Simulation summary

* CuYSb2 (space group P4/nmm), (100) facet, CuYSb2-terminated, with CuYSb2 beneath: r2SCAN directionally averaged tensile surface stress 1.0 N/m
* CuHf2Sb3 (space group P-4m2), (110) facet, terminated by a half layer of Hf2Sb2, with CuSb beneath: r2SCAN WF 4.5 eV
* pseudowollastonite (monocalcium silicate) (space group C2/c), N_O center, at (0.11, 0.33, 0.12), Wyckoff 8f, defect E_form minimized over allowed chemical potentials: r2SCAN with HSE06 band edges (remark: further charges may be stable) formation energy at the VBM for charge state 0 2.44 eV, formation energy at the VBM for charge state -1 4.69 eV
* ZrSnS3 (space group Pnma), S vacancy, site 4c at 0.27 0.25 0.22: r2SCAN+rVV10 with HSE06 band edges (remark: further charges may be stable) (2+/+) charge transition level above the VBM 0.84 eV, (2+/+) charge transition level below the CBM 0.69 eV, (+/0) charge transition level above the VBM 1.01 eV, (+/0) charge transition level below the CBM 0.51 eV
* Sc3Se4 (space group Cmmm), (010) facet, terminated by a half layer of ScSe2, with Sc2Se2 beneath: r2SCAN perpendicular relaxation of the outermost scandium atoms away from the slab's central plane -0.15 Å, perpendicular relaxation of the outermost selenium atoms away from the slab's central plane 0.01 Å
* C15 Co2Zr, (110) facet, terminated by a half layer of Co, with ZrCo beneath: r2SCAN perpendicular relaxation of the outermost cobalt atoms away from the slab's central plane -0.21 Å
* rock-salt strontium monoselenide (space group Fm-3m), V_Sr center: r2SCAN+rVV10 with HSE06 band edges 0–0 transition energy for electron capture starting from charge state -1 2.08 eV, E_rel (e⁻ capture at q = -1) 0.43 eV, mean phonon energy E_ph for capture of an electron by the -1 charge state 19 meV, lower limit on the Huang–Rhys factor for electron capture by a center of charge -1 23.0, classical ΔE_b for nonradiative electron capture at charge -1 1.56 eV, PL peak position for radiative electron capture by the -1 charge state 1.65 eV
* Zn4Cu2Sr9O14 (space group C2/m), neutral V_Sr center, Wyckoff position 4i (0.19, 0, 0.07), Sr-rich limit: r2SCAN formation energy before relaxation 8.10 eV
* Ba3(CO3)Cl4 (space group Pnma), (001) surface, ending in Cl over Ba, from the bulk band edges: r2SCAN electron affinity (EA) 0.5 eV
* hafnium zirconate (HfZrO4) (space group Pc), nearest-neighbor F_O–Sr_Hf pair, ordered alloy phase: r2SCAN (remark: the host may rearrange around F_O–Sr_Hf(+1)) binding energy (F_O⁺ + Sr_Hf⁰ ⇌ (F_O–Sr_Hf)⁺, > 0 is attractive) 0.49 eV
* MnLaSbO (space group P4/nmm), (100) facet, MnLaSbO-terminated, with MnLaSbO beneath, from the bulk band edges: HSE06 electron affinity (EA) 2.6 eV
* Be2GeSiP4 (space group I-4), Si_Ge center, at the allowed chemical potentials that minimize its formation energy: r2SCAN with HSE06 band edges formation energy at the VBM for charge state 0 -0.02 eV
* WAlO4 (space group C2/m), O vacancy (V_O) diffusion, ion charge: -2, path: the easiest that leads in all three directions: r2SCAN+U on a learned potential's paths E_m (3D) 1.90 eV
* Ta2Ca4O9 (space group P21/c), O_i center: HSE06 (2+/0) charge transition level above the VBM 0.99 eV, (2+/0) charge transition level below the CBM 4.59 eV, (0/2-) charge transition level above the VBM 3.02 eV, (0/2-) charge transition level below the CBM 2.56 eV
* Ru3Ta (space group Pm-3m), (111) facet, Ru3Ta-terminated, with Ru3Ta beneath: r2SCAN WF 4.7 eV
* RhTe6I3 (space group R-3c), I vacancy, in equilibrium with the phases into which the crystal would decompose: r2SCAN+rVV10 with HSE06 band edges formation energy at the VBM for charge state +1 0.01 eV, formation energy at the VBM for charge state -1 2.06 eV